[PET-MAD-S 1.6 (machine-learned potential)] WSe3O12 (No. 5), uniaxial [001] strain of -1%: energy relative to the unstrained cell = 0.854 meV/atom, uniaxial stress, positive in tension = -2.781 GPa